crystal, space group, system, theory, remark, result
non-crystalline Si3N4 with areal densities of 4.3 fluorine atoms/nm² and 4.3 NH groups/nm², -, "etch step (*N)2SiF2 + COF2(g) → (*N)SiF3 + *N(COF) (COF2 breaking the Si-N back bond; once the site has reacted with 1 HF), at the Si that starts bonded to F at 1.58, F at 1.58, N at 1.72 and N at 1.74 Å, whose 1.72 Å bond breaks, 1.16 nm² cell", HSE06-D3(BJ)//r2SCAN+rVV10, "its edge-sharing tetrahedra may be unusually reactive; one patch of a glass that a learned potential made; one site of one small amorphous model; the surface is metastable, as it has a lower form", "calculated band gap of the thin slab with adsorbed products, including surface states 5.05 eV"
NbCl4, C2/m, -, rev-vdW-DF2, -, closest Cl–Cl separation 3.338 Å; nearest Cl–Nb separation 2.314 Å; closest Nb–Nb separation 3.002 Å
the aqueous equilibrium [Cu(H2O)6]²⁺ + H2PO2⁻ ⇌ [Cu(H2PO2)(H2O)5]⁺ + H2O, -, "ligand, in any protonation state: hypophosphite", r2SCAN-D4/SMD//B3LYP-D4 with 12 explicit outer waters, the same calculation in ωB97M-V/SMD missed its lab check; the method's mean absolute error on like measurements is 1.9 log units, log10 of the stability constant at 25 °C 3.2
a-SiO2 slab with 4.1 surface OH per nm², -, "reaction [C2H2N3]* + Mo(CO)6 → [C2H2N3]Mo(CO)5* + CO at a full inhibitor layer of 1,2,4-triazole (bound by triazole + OH* → C2H2N3* + H2O; 3.4 per nm²), 1.45 nm² cell, gas at 10 Pa", transition-state theory on optB88-vdW//r2SCAN+rVV10, not checked against measurements; an unconfirmed saddle; one patch of a glass that a learned potential made; the slab has a lower form; with estimated vibrations, "common logarithm of the net per-site reaction rate in s⁻¹ at 150 °C, competition from other reactions ignored -8.1; common logarithm of the net per-site reaction rate in s⁻¹ at 250 °C, competition from other reactions ignored -6.4; common logarithm of the net per-site reaction rate in s⁻¹ at 350 °C, competition from other reactions ignored -5.3"
interstitial H in non-crystalline In-Ga oxide of metal ratio In:Ga = 1:1, -, mean over samples, HSE06 (relaxed in HSE06), "a learned potential made the glass; the activation energy is too high, to judge by measurements", "long-range migration barrier from the lowest-energy site, charge state +1 1.51 eV"
bare monoclinic HfO2(001), -, "ordered monolayer of the thiol C18H38S (R-SH → RS* + H*, R = octadecyl, H* on a surface anion), 3.79 molecules per nm², 1 per cell", rev-vdW-DF2, this kind of calculation missed its lab check; such changes were mostly too negative, "work function shift relative to the uncoated surface, from the vacuum potential step in the absence of band bending -1.22 eV"
hafnon (hafnium silicate), -, "nearest-neighbor Va_O–Va_Hf pair, charge -2, atom: O with 1 Si at 1.58 Å and 1 Hf at 2.06 Å, 2.2 Å from the defect", r2SCAN ΔSCF, such values missed their lab check, O 1s BE shift vs. pristine crystal -1.98 eV; O 1s initial-state CLS vs. defect-free bulk -2.01 eV; final-state contribution to the O 1s core-level shift relative to the perfect crystal 0.03 eV
tetragonal (P42/nmc) HfO2 with Sr on 3.12% of the cation sites and compensating vacancies on 1.56% of the O sites, -, "clamped to the polar phase's (111) plane at +3% biaxial strain, in its own lowest orientation, one quasi-random Hf31SrO63 cell", DFT (r2SCAN), "the same calculation in r2SCAN+rVV10 missed its lab check; the tetragonal cell is distorted, and is tetragonal only on average", "εr^S (static, mean) 25.5; static εzz at fixed strain, z along the film normal and the fourfold axis at about 55° to z 21.6; minimum principal static dielectric constant (clamped, constant strain) 20.6; intermediate principal static κ at fixed strain 26.0; largest principal low-frequency dielectric constant, clamped (fixed strain) 30.1"
bare Ru(0001), -, "Si atom (bonded to 3 Ru of the surface) of reacted SiI4 (split into Si (on Ru) and 4 × I (on Ru)), coverage 0.99 per nm²", RPBE ΔSCF on r2SCAN+rVV10 geometries, not checked against measurements; other products may be lower, "Si 2p3/2 chemical shift from silicon bonded to 4 I in the free SiI4 molecule, vacuum-referenced by adding the adsorbate-free surface's work function -5.06 eV"
C, Fd-3m, "B on C's site next to Mg on C's site, in its lowest form at each charge", hybrid DFT (HSE06), -, "change in defect formation energy at -1.5% volumetric strain under hydrostatic deformation, charge state 0 477 meV; change in defect formation energy at +1.5% volumetric strain under hydrostatic deformation, charge state 0 -472 meV; strain-induced change in formation energy of the defect in charge state 0, most favourable orientation, (001) biaxial strain of -2% 958 meV; strain-induced change in formation energy of the defect in charge state 0, most favourable orientation, (001) biaxial strain of +2% -1238 meV; strain-induced shift in formation energy for the lowest-energy defect orientation, uniaxial stress along [110], -1% strain, q = 0 240 meV; strain-induced shift in formation energy for the lowest-energy defect orientation, uniaxial stress along [110], +1% strain, q = 0 -350 meV"
tetragonal zirconium trialuminide, "I4/mmm, #139", "random distribution of interstitial oxygen, D023 structure, 2.9 per 100 lattice sites", DFT-PBEsol, -, "RMS atomic displacement from lattice sites 0.07 Å; largest principal strain against the perfect crystal at equal volume (in any cell, uncertain by up to 2 points) 0.9 %; average interstitial–Al coordination number 3; average interstitial–Zr coordination number 1"
"H-transfer step from adsorbed NH2N to the Mo(110) surface, NH2N* → NHN* + H*", -, -, r2SCAN+rVV10//rev-vdW-DF2, not checked against measurements, "reaction energy relative to isolated adsorbed species, without coadsorbate interactions -0.71 eV"
perovskite CaTiO3 with 1 Hf for Ti in 8 formula units, -, "stress-free, space group P1, pseudocubic axes a ≤ b ≤ c", DFT-PBEsol, the same calculation in PBEsol on the r2SCAN+rVV10 structure missed its lab check, optical dielectric constant along the a axis 5.86; relative permittivity at optical frequencies for E ∥ b 5.87; c-axis electronic dielectric constant 5.82
a free-standing (100) film of 8 cation layers cut from tetragonal (P42/nmc) Hf0.5Zr0.5O2, -, "indexed on a 3.6 × 3.6 × 5.2 Å cell, Hf and Zr in alternate planes, with 3 H2O taken up on each face per 37 Å² cell", one-shot HSE06 on r2SCAN+rVV10 orbitals and geometries, not checked against measurements; it may have no barrier to the lower form; some molecules are loosely bound and turn easily; sensitive to the arrangement of H; only metastable; the k-mesh can miss a band edge, two-surface average ionization energy (IE) 7.29 eV; electron affinity averaged over both surfaces 1.38 eV; calculated energy band gap (counting any surface states) 5.91 eV
clean (110) surface of tungsten, -, "tetrakis(tert-butoxo)hafnium adsorbed on a full inhibitor layer of trimethoxy(propyl)silane (bound by Si(nPr)(OMe)3 → SiC5H13O2* + CH2O* + ½ H2; 2.0 per nm²), less one molecule per cell,, 1.48 nm² cell", r2SCAN+rVV10, not checked against measurements; the reference layer relaxed to a lower form, molecular adsorption energy (negative if bound) -1.29 eV
hydroxylated (0001) surface of α-Al2O3 with a bridging OH density of 15.3 nm⁻², -, "Si atom (in C2H6Si; bonded to 2 C, and to 2 O of the surface) of the adsorbed product of the step O-H* + O-SiMe2(NMe2)* → (O)2SiMe2* + HNMe2 (earlier: SiMe2(NMe2)2 binds at O-H and loses NMe2 as HNMe2), coverage 0.73 per nm²", r2SCAN ΔSCF on r2SCAN+rVV10 geometries, "its lab check passed, but had no case like this; the product may have lower forms", "Si 2p3/2 core ionization energy (relative to the vacuum level of the surface with no adsorbate, calibrated using one experimental peak) 105.19 eV"
gaseous Re(O)Me, -, name: methyloxorhenium, ωB97X-D3(BJ), -, Hirshfeld charge on Re 0.35 e; Hirshfeld charge on O -0.27 e; q_Hirshfeld(CH₃) -0.08 e; Hirshfeld spin population on the Re atom 1.90; Hirshfeld spin population on the O atom 0.04; Hirshfeld spin population ρs(CH₃) 0.06
cleavage of the Si–O bond by aqueous HF2⁻ in the Si(OSiH3)F2-OSiH3 cluster model of SiO2, -, "3 further explicit waters, etchant at 1 mol/L, associative path", ωB97M-V/SMD//B3LYP-D4, this method missed its lab check; the change with temperature is unreliable, ΔG‡ at 80 °C (maximum rise in G from the reactants or any prior minimum) 34.7 kJ/mol; log10 of the reaction rate per bond in 1/s from the Eyring equation at 80 °C with 1 M etchant 7.7
amorphous InGaZnO4, -, "In atom (bonded to 4 O; to 5 O without the defect; 2.44 Å from the defect) at an O vacancy holding one H (charge +1; as H on metal; the missing O was bonded to 3 In and 1 Zn; nearest metals Zn at 1.9 Å, In at 2.0 Å, In at 2.4 Å, In at 2.4 Å and Ga at 3.5 Å)", DFT (r2SCAN), "not checked against measurements; a learned potential made the glass; without the cell's charged background, about 0.2 eV higher per unit of positive charge; with the core hole its sign may differ", "In 1s BE shift (initial state only) vs. mean In BE of the defect-free film 0.88 eV; initial-state contribution to the In 1s binding energy shift, referenced to the same atom with no defect present 0.45 eV"
"initially bare Si(100), with buckled dimers (p(2×2)), then modified (added F: 13.5 per nm²)", -, "recoil ejection of F from the surface, kick along the outward normal to the F atom, which has 1 F-Si bond to the surface and is outermost, 1.18 nm² cell at 0 K", r2SCAN molecular dynamics, this method missed its lab check on differences between elements' cohesive energies, recoil energy threshold 7.43 eV; recoil threshold in units of the frozen-atom removal energy 1.29
adsorbed CN on Rh(111) with preadsorbed CH3C at 5.0 per nm², -, 1.01 nm² cell, optB88-vdW//rev-vdW-DF2, the same calculation in rev-vdW-DF2 missed its lab check on clean surfaces, "E_form (ref. CH4(g), NH3(g), H2(g)) 1.96 eV; adsorption energy relative to that on the clean surface (positive = destabilized) -0.22 eV"
tetragonal molybdenum disilicide, "I4/mmm, #139", Al_Si defect, r2SCAN + defect scattering theory, "not checked against measurements; only the initial slope, as a whole at.% may add far less; may not be converged with the cell's size", "direction-averaged residual resistivity per atomic percent in the dilute limit 13.9 μΩ cm per at.%; Δρ0,a/c in the dilute limit 14.4 μΩ cm per at.%; Δρ0,c per at.% in the dilute limit 13.0 μΩ cm per at.%"
N on O's site in amorphous In-Zn oxide (In:Zn = 2:1), -, "at an O site originally bonded to Zn at 2.09 Å, In at 2.15 Å, In at 2.17 Å, In at 2.21 Å, Fermi level at the conduction band minimum, against ½N2 and ½O2", HISS, "a learned potential made the glass; not checked against measurements, and a related check on crystals missed; a single hole may be bound too weakly; one site in one model", charged-state formation energy (q = 0) 4.75 eV
gas-phase reaction PMe2(nPr) → PMe2 + nPr, -, -, ωB97M(2)//PBE0-D3(BJ), -, bond dissociation enthalpy at 298 K 307.1 kJ/mol